Computed values

According to GLLB-SC, Hf3GeSi2N8 in Pm has an electron effective mass m* of 0.43 mₑ.

At the EAM (force field) level, FePt3Ni2 in P2/m shows a bulk elastic modulus of 212 GPa.

According to PBE, monoclinic HZO (HfZrO4) in Pc (-3% (001) biaxial strain) has an electron effective mass m* of 1.87 mₑ.

At the PBEsol level, rhombohedral Li2Si in R-3m shows a N(E) within ~0.2 eV of EF of 0.181 states/eV per atom.

At the SevenNet-0 (machine-learned potential) level, rhombohedral Ga2In3N2As3 in R3m (remark: without LO-TO splitting) shows an ω_max(Γ) of 495 cm-1.

At the PBE level, trigonal ZnHgCdSe3 in P3m1 shows a D_calc of 6.080 g/cm3, a ⟨dNN⟩ of 2.592 angstrom, a unit-cell parameter a of 4.283 angstrom, a c-axis lattice parameter of 10.58 angstrom and an average of the 4 shortest interatomic distances from the Se site of 2.633 angstrom.

According to r2SCAN, trigonal Sn3Ge3Si2 in P3m1 (+1% (11-20) biaxial strain) has a calculated energy gap of 0.00 eV.

At the PBE level, rock-salt TiN in Fm-3m shows a N(E) within ~0.2 eV of EF of 0.426 states/eV per atom and a ⟨vF⟩ of 6.995 10⁵ m/s.